Simulation summary

## SrCaZn2Cl8 in I-4, +1.8% shear strain between [001] and [110]
DFT-r2SCAN results
frequency of the lowest Γ-point optical mode (negative values denote imaginary frequencies): 63.88 cm^-1
mean electronic dielectric constant ε∞: 3.071
static refractive index n(0) averaged over directions: 1.752

## Sr2CdPbS4 in #10
GLLB-SC results
remark: doubtful
hole conductivity effective mass (directional harmonic mean): 0.668 m0

## Sc2GeSe in R-3m, +2.25% shear strain between [0001] and [1-100]
DFT-HSE06 results
remark: without LO-TO splitting
highest Γ-point phonon frequency: 266 cm^-1

## CaTiPt2Sn in #119
DFT-PBEsol results
remark: without LO-TO splitting
highest Γ-point phonon frequency: 243 cm^-1